DFT results

unsupported (100) nanosheet comprising 10 cationic layers of t-ZrO2 (P42/nmc), indexed on a 3.6 × 3.6 × 5.2 Å cell, bare
functional: LDA on r2SCAN+rVV10 geometries
remark: not checked against measurements
energy of the crystal that it was cut from relative to the bulk monoclinic (P21/c) phase: 54.7 meV per cation